Simulation summary

Mg4TiSiO8 [F-43m, cubic]; rigid-ion Morse (force field); G_Hill 81.14 GPa; isotropic Young's modulus in the Voigt–Reuss–Hill (VRH) scheme 209.1 GPa; highest Γ-point phonon frequency of the simulation cell 863.4 1/cm; ΔH_mix relative to Mg2SiO4 (Fd-3m) and Mg2TiO4 (Fd-3m) 12.39 meV per atom; polycrystalline Poisson's ratio ν (Hill average) 0.288; longitudinal wave velocity of the polycrystalline aggregate 8.861 km s⁻¹
Fe3RuGa12 [Amm2, orthorhombic]; PET-OMat-S+D3(BJ) (machine-learned potential); G_Hill 66.53 GPa; isotropic Young's modulus in the Voigt–Reuss–Hill (VRH) scheme 167.1 GPa; highest Γ-point phonon frequency of the simulation cell 349.2 1/cm; ΔH_mix relative to FeGa3 (P42/mnm) and RuGa3 (P42/mnm) 5.081 meV per atom; polycrystalline Poisson's ratio ν (Hill average) 0.256; longitudinal wave velocity of the polycrystalline aggregate 5.332 km s⁻¹
TaMoN2 [Pmn21]; PET-MAD-S 1.6 (machine-learned potential); G_Hill 72.03 GPa; isotropic Young's modulus in the Voigt–Reuss–Hill (VRH) scheme 197.3 GPa; polycrystalline Poisson's ratio ν (Hill average) 0.369; longitudinal wave velocity of the polycrystalline aggregate 5.838 km s⁻¹; S-wave velocity of the polycrystalline material 2.656 km s⁻¹; elastic Debye temperature θ_D 385.2 K
NaLiSO4 [I-4]; GGA-PBEsol; G_Hill 13.22 GPa; isotropic Young's modulus in the Voigt–Reuss–Hill (VRH) scheme 35.47 GPa; second-order elastic constant C11 57.91 GPa; second-order elastic constant C12 26.91 GPa; second-order elastic constant C13 30.64 GPa